{"compound": "CO2", "space_group": "No. 180", "system": "at 9 GPa", "method": "DFT-r2SCAN", "conduction-band effective mass [m_0]": 1.16}
{"compound": "arsenopyrite (AsFeS)", "system": "-3% biaxial strain in the (100) plane", "method": "DFT-r2SCAN", "remark": "doubtful", "conduction-band effective mass [m_0]": 2.19}
{"compound": "YSeH", "space_group": "P-6m2", "system": "+1.5% biaxial strain in the (0001) plane, other dimensions held", "method": "DFT-PBE", "conduction-band effective mass [m_0]": 0.28}
{"compound": "F6SnZn", "space_group": "No. 6", "system": "-1% biaxial strain in the (100) plane", "method": "revPBE+D3", "conduction-band effective mass [m_0]": 0.48}
{"compound": "C2SiTi", "space_group": "No. 8", "system": "+1.2% biaxial strain in the (001) plane", "method": "DFT-r2SCAN", "remark": "doubtful", "conduction-band effective mass [m_0]": 5.72}
{"compound": "Mg2Pb3Se5", "space_group": "No. 139", "system": "+1.6% uniaxial strain along [100]", "method": "optB88-vdW", "conduction-band effective mass [m_0]": 0.22}
{"compound": "CuInO2", "space_group": "No. 166", "system": "on the lattice of CuRhO2", "method": "GLLB-SC", "conduction-band effective mass [m_0]": 0.48}
{"compound": "thortveitite-type Ge2In2O7", "system": "+1.2% uniaxial strain along [001]", "method": "PBE+D3", "conduction-band effective mass [m_0]": 0.24}
{"compound": "ScNbO4", "space_group": "I-4m2", "method": "r2SCAN+rVV10", "remark": "doubtful", "conduction-band effective mass [m_0]": 0.51}
{"compound": "CaTiO2Te", "space_group": "P4/mmm", "method": "DFT-PBE", "conduction-band effective mass [m_0]": 0.42}
{"compound": "C3GeSi2", "space_group": "No. 186", "method": "GLLB-SC", "conduction-band effective mass [m_0]": 0.47}
{"compound": "MgZnSiO4", "space_group": "Imma", "method": "DFT-PBEsol", "conduction-band effective mass [m_0]": 0.33}
{"compound": "Ge4S2SeTe", "space_group": "Pm", "system": "-1% biaxial strain in the (001) plane", "method": "DFT-PBE", "remark": "doubtful", "conduction-band effective mass [m_0]": 0.27}
{"compound": "Al3InN4", "space_group": "No. 8", "system": "+1.5% uniaxial strain along [010]", "method": "DFT-PBEsol", "conduction-band effective mass [m_0]": 0.23}
{"compound": "AsB3P2", "space_group": "No. 119", "system": "-0.5% uniaxial strain along [100]", "method": "r2SCAN+D3(BJ)", "conduction-band effective mass [m_0]": 0.32}
{"compound": "As2GaIn2P", "space_group": "No. 8", "method": "DFT-PBE", "remark": "doubtful: the gap is so narrow that the bands may be inverted", "conduction-band effective mass [m_0]": 0.02}
{"compound": "INa", "space_group": "No. 225", "method": "revPBE", "conduction-band effective mass [m_0]": 0.30}
{"compound": "AlGaIn2N4", "space_group": "No. 156", "method": "DFT-PBE", "conduction-band effective mass [m_0]": 0.10}
{"compound": "LuO8ScTa2", "space_group": "No. 3", "system": "-0.75% biaxial strain in the (001) plane", "method": "DFT-PBE", "remark": "doubtful", "conduction-band effective mass [m_0]": 1.92}
{"compound": "PbGeP2", "space_group": "R3m", "method": "r2SCAN+rVV10", "remark": "doubtful: the gap is so narrow that the bands may be inverted", "conduction-band effective mass [m_0]": 0.32}
{"compound": "GeO2Sn", "space_group": "No. 129", "method": "LDA (VWN)", "conduction-band effective mass [m_0]": 0.29}
{"compound": "Mo3Te8W", "space_group": "No. 44", "system": "at 6 GPa", "method": "rev-vdW-DF2", "remark": "doubtful", "conduction-band effective mass [m_0]": 0.39}
{"compound": "SrGeTi2O6", "space_group": "P4mm", "method": "DFT-PBEsol", "remark": "doubtful", "conduction-band effective mass [m_0]": 0.98}
{"compound": "CsSi", "space_group": "No. 142", "method": "DFT-PBEsol", "remark": "doubtful", "conduction-band effective mass [m_0]": 0.42}